Calculated properties

Crystal; Space group; Case; Theory; Remark; Result
N on O's site near the interface of amorphous HfO2 on amorphous In2O3; -; 5.5 Å into the amorphous In2O3 from interface 1; DFT-r2SCAN; "one site in one model; one charge is only metastable; the glass itself may hold the carrier; includes a wider rearrangement of the stack; an unsure charge correction; the same calculation in HSE06 missed its lab check"; transition level above valence band of amorphous In2O3 (+7/+6) 1.17 eV
aluminum antimonide (AlSb); F4̄3m; sulfur on the antimony sublattice at the Sb-core 30° Shockley partial dislocation, Burgers vector 1/6⟨112⟩, line along ⟨110⟩, glide plane (111), core structure: glide set, with its core atoms paired along the line, one defect per 17.5 Å of line; dielectric-dependent r2SCAN hybrid on r2SCAN geometries; "the same calculation in r2SCAN missed its lab check in Si; includes the potential of a charged line, which depends on the cell"; binding energy to the dislocation (positive if they attract, Fermi level at mid-gap, charge -1 at the core and +1 in the bulk) 1.66 eV
monoclinic hafnium oxide; P2₁/c; complex of C incorporated on the O sublattice and Ti incorporated on the Hf sublattice, charge -1, spin 1/2, on the O site with 4 Hf at a mean 2.20 Å, about C1 symmetry, nucleus: O with 3 Hf at 2.04 to 2.15 Å, 2.93 Å from the atom with the most spin; DFT-HSE06; this charge is never the stable one; "isotropic ¹⁷O hyperfine coupling a -8.48 MHz; axial ¹⁷O hyperfine coupling b (A∥ = a + 2b) -3.99 MHz; quadrupole coupling eQVzz/h of ¹⁷O -0.74 MHz; field-gradient asymmetry η 0.54; net spin on the atom (in its Voronoi cell) 0.027 electrons; net s spin on the atom (in its PAW sphere) 0.001 electrons"
Ba-doped monoclinic Hf₀.₅Zr₀.₅O₂ (P21/c) with Ba on 6.25% of cation sites and charge-compensating vacancies on 3.12% of O sites; -; epitaxial constraint: polar phase (001), biaxial strain 0%, orientation of lowest energy for this phase, 1 SQS, Hf₁₅Zr₁₅Ba₂O₆₂; DFT-r2SCAN; not checked against measurements; "mean static permittivity (at fixed strain) 19.6; static permittivity normal to the film (at fixed strain, with its long axis along the film's normal and its twofold axis in the film's plane) 17.0; mean optical permittivity 4.69; lowest principal static permittivity (at fixed strain) 16.3; middle principal static permittivity (at fixed strain) 20.8; highest principal static permittivity (at fixed strain) 21.6"
Mo(110)/w-Al₀.₆₇Sc₀.₃₃N(0001)/Mo(110) capacitor in short circuit; -; 8 cation planes thick, ordered alloy with zigzag chains of the rarer cation, bcc Mo strained to fit the film, single domain, with Y in place of all the outermost cations at its top interface, polarized toward the top interface; PBEsol on r2SCAN+rVV10 geometries; "not checked against measurements; an interface reacted"; shift of the top interface's electron barrier from the stoichiometric interface's 0.23 eV
reaction Al(CH3CH(CH2)CH3)(MeCp)* → Al(CH3CH(CH2)CH3)* + (MeCp)* on Al/Sc-terminated Al3Sc(111); -; -; harmonic transition-state theory on rev-vdW-DF2; "this method missed its lab check on barriers; no saddle, as the path falls straight to the products"; "log10 of the forward rate constant in s⁻¹ (200 °C) 10.6; log10 of the forward rate constant in s⁻¹ (300 °C) 10.9; log10 of the forward rate constant in s⁻¹ (400 °C) 11.0; log10 of the backward rate constant in s⁻¹ (300 °C, per site at unit coverages) 3.5"
germanium (Ge); -; complex of a substitutional N dopant and an O interstitial, at the measured lattice, charge 0, spin 1/2, about C1 symmetry, nucleus: Ge with 4 Ge at 2.45 Å, 4.03 Å from the atom with the most spin, the higher in isotropic coupling's size of 2 such; r2SCAN on HSE06 geometries; the isotropic part lacks core polarization; "isotropic ⁷³Ge hyperfine coupling a -15.7 MHz; axial ⁷³Ge hyperfine coupling b (A∥ = a + 2b) -1.94 MHz"
4H-silicon carbide; -; complex of F incorporated on the C sublattice and Ga incorporated on the Si sublattice, 4H polytype, charge +2, on the Si site with 4 C at 1.89 to 1.90 Å and the C site with 4 Si at 1.89 Å, atom: C with 3 Si at 1.85 to 1.88 Å and 1 Ga at 1.93 Å, 1.9 Å from the defect; r2SCAN ΔSCF; such values missed their lab check; "core-level C 1s binding-energy shift (relative to the same site in the perfect crystal) 0.45 eV; core-level C 1s binding-energy shift (relative to the mean over C's sites in the perfect crystal) 0.47 eV; initial-state part of the C 1s shift (relative to the same site in the perfect crystal) 0.53 eV; final-state (screening) part of the C 1s shift (relative to the same site in the perfect crystal) -0.08 eV"
GaAs(110)-supported Nb_4 cluster (bare support); -; most stable configuration found, no reaction with the surface; DFT-PBEsol; "the same calculation in r2SCAN+rVV10 missed its lab check; an atom lies within the surface; a much lower form counts as reacted only by a slightly stretched bond; a larger cell may hold a lower, longer shape; rests on an intact structure that is metastable against reacting with the surface; the flat form isn't level"; energy to detach one atom as an isolated adatom 0.22 eV
non-crystalline In-Ga oxide of metal composition In:Ga = 2:1; -; O atom (bonded to 4 In at 2.06 to 2.36 Å), non-defective cell, melt-quench realization 3; DFT-r2SCAN; "such values missed their lab check; a learned potential made the glass"; "quadrupole coupling C_Q of ¹⁷O 2.60 MHz; field-gradient asymmetry η 0.62"
aqueous-phase Si–H scission of SiH₃-H by the NH₂O⁻ ion; -; associative pathway, 3 additional explicit waters, etchant concentration 1 mol/L; LC-ωPBE-D3(BJ)/SMD//B3LYP-D4; "this method missed its lab check; the change with temperature is unreliable"; log10 of the Eyring rate per bond in s⁻¹ (80 °C, 1 mol/L of etchant) 1.1
monoclinic ZrO2; P21/c; F on O's site next to Mg on Zr's site, charge 0, spin 1/2, on the O site with 3 Zr at a mean 2.09 Å, about C1 symmetry, nucleus: Zr with 7 O at 2.03 to 2.26 Å, 2.2 Å from the atom with the most spin; DFT-HSE06; "this charge is never the stable one; the isotropic part is numerically unsure by about 3 MHz; the isotropic part lacks core polarization"; isotropic ⁹¹Zr hyperfine coupling a 11.3 MHz